Computed values

Compound  Case  Functional  Remark  Bader charge of the reacting Ge atom at the transition state [e]  Bader charge of the reacting O atom at the transition state [e]  Bader charge of the reacting F atom at the transition state [e]  Bader charge of the reacting H atom at the transition state [e]
fluorinated rutile GeO2(110), with 5.6 terminal F and 5.6 bridging F per nm²  etch step *GeF2 + HF(g) → *GeF2-F + H (on 1 O) (HF splitting its H-F bond), at a site with one Ge that starts bonded to O at 1.84, O at 1.84, O at 1.86, O at 1.86, F at 1.92 and F at 1.92 Å, 1.07 nm² cell  r2SCAN+rVV10  other bonds change too; sensitive to the slab's thickness; charges from the smooth valence density  2.57  -1.29  -0.66  0.70